Calculated properties

O/TiN(111) (1 ML in bulk-continuation N sites, 1/3 of the O present as OH), N atom (in N2, which has no bond to the surface; bonded to N; accepting an H bond from O; one of 2 alike) of reacted N2O (split into N2 (with no bond to the surface) and O (on Ti)), coverage = 1.08/nm2 | r²SCAN on r²SCAN+rVV10 geometries (remark: an idealized termination; other products may be lower) | Bader charge of N (ground state) -0.25 e
beta-silicon nitride in #176, Mg replacing Si, charge -2, atom: N with 2 Si at 1.65 Å and 1 Mg at 1.94 Å, 1.9 Å from the defect | DFT (r2SCAN) | Bader charge of N (ground state) -2.29 e | change in the Bader charge of N (from the perfect crystal) 0.02 e
4H-SiC(0001) slab with one H atom bonded to each top-layer Si atom, N atom (in N2, which has no bond to the surface; bonded to N; accepting an H bond from O; one of 2 alike) of reacted N2O (split into N2 (with no bond to the surface) and OH (with H from the slab, on Si)), coverage = 1.02/nm2 | r²SCAN on r²SCAN+rVV10 geometries (remark: other products may be lower; less sure, as electrons probably drifted into a level that the hole pulls down; a charge-transfer final state, so the main line may lie higher) | Bader charge of N (with the core hole, counting its charge) -0.60 e | adsorbate's gain of Bader electrons with the core hole (which overstates the charge transfer) 0.50
dimerized Si(100) (2×1) fully covered by NH₂/H pairs, one per dimer, with the NH₂ groups in line along one side of the row, surface N atom (bonded to 2 H and Si, and to Al of the adsorbate; donating an H bond to N; 0.1 Å below the adsorbate-free surface's top heavy atom) beside intact adsorbed AlMe2Cl, coverage = 0.85/nm2 | r²SCAN on r²SCAN+rVV10 geometries | Bader charge of N (ground state) -1.74 e | Bader charge of N (with the core hole, counting its charge) -1.55 e
InGaZnO₄ (amorphous, bare surface), N atom (bonded to 2 C and Si, and to Zn of the surface) of intact adsorbed SiH3(NMe2), coverage = 0.86/nm2 | r²SCAN on r²SCAN+rVV10 geometries (remark: one small patch, and a learned potential made the glass; at best metastable, as a reacted form is lower) | Bader charge of N (ground state) -1.38 e | Bader charge of N (with the core hole, counting its charge) -1.27 e | adsorbate's gain of Bader electrons with the core hole (which overstates the charge transfer) 0.30
sinoite (disilicon dinitride oxide), H–P complex (Hᵢ–P_Si), charge -2, atom: N with 1 H at 1.08 Å and 2 Si at 1.68 to 1.69 Å, 1.1 Å from the defect | DFT (r2SCAN) | Bader charge of N (ground state) -2.10 e | change in the Bader charge of N (from the perfect crystal) 0.21 e
hydroxylated m-HfO₂(-111) slab with 2.3 singly coordinated and 2.3 bridge-bonded OH groups per nm² of surface, N atom (in C8H20HfN2; bonded to 2 C and Hf, and to Hf of the surface) of the adsorbed product of the step O-H* + O-Hf(NEt2)3* → (O)2Hf(NEt2)2* + HNEt2 (earlier: Hf(NEt2)4 binds at O-H and loses NEt2 as HNEt2), coverage = 0.76/nm2 | r²SCAN on r²SCAN+rVV10 geometries (remark: the product may have lower forms) | Bader charge of N (ground state) -1.28 e | Bader charge of N (with the core hole, counting its charge) -1.20 e | adsorbate's gain of Bader electrons with the core hole (which overstates the charge transfer) 0.25
α-cristobalite SiO2(101) with 4.9 single silanols per nm², N atom (in H3N2Ru; bonded to H, N and Ru; accepting an H bond from O) of the adsorbed product of the step O-Ru(C5H5)* + N2H4 → O-Ru(NHNH2)* + CpH (earlier: RuCp2 binds at O-H and loses Cp as CpH), coverage 0.61 per nm² | r²SCAN on r²SCAN+rVV10 geometries (remark: the product may have lower forms) | Bader charge of N (ground state) -0.75 e | Bader charge of N (with the core hole, counting its charge) -0.80 e | adsorbate's gain of Bader electrons with the core hole (which overstates the charge transfer) 0.30
Ru(0001), with a quarter layer of O in hcp hollows (2×2), N atom (bonded to 2 C and Si) of intact adsorbed SiH3(NiPr2), coverage 0.99 per nm² | r²SCAN on r²SCAN+rVV10 geometries (remark: at best metastable, as a reacted form is lower; the hole is probably overscreened in this small cell) | Bader charge of N (with the core hole, counting its charge) -1.33 e | adsorbate's gain of Bader electrons with the core hole (which overstates the charge transfer) 0.41
W in Im-3m, interstitial N at the coherent twin boundary on (112) | DFT (r2SCAN) | Bader charge of N (on the lowest site in the fault) -1.66 e | distance from N to its nearest atom (on the lowest site in the fault) 2.019 Å | Bader charge of N (far from the fault) -1.66 e | distance from N to its nearest atom (far from the fault) 1.931 Å | relaxation volume (far from the fault) 7.4 Å³
Ir(111) with one fcc-bound O atom per four top-layer Ir atoms (2×2 periodicity), N atom (bonded to 2 C and Ta; N-C 1.45 to 1.46 Å, N-Ta 2.04 Å; one of 2 alike) of intact adsorbed Ta(NMe2)5, coverage = 0.98/nm2 | r²SCAN on r²SCAN+rVV10 geometries (remark: at best metastable, as a reacted form is lower; the hole is probably overscreened in this small cell) | Bader charge of N (with the core hole, counting its charge) -1.19 e | adsorbate's gain of Bader electrons with the core hole (which overstates the charge transfer) 0.55
AlN(10-10) (clean surface), surface N atom (bonded to H and 3 Al; level with the adsorbate-free surface's top heavy atom) beside reacted H2S (split into SH (on Al) and H (on N)), coverage = 1.08/nm2 | r²SCAN on r²SCAN+rVV10 geometries (remark: other products may be lower) | Bader charge of N (ground state) -2.02 e | Bader charge of N (with the core hole, counting its charge) -1.59 e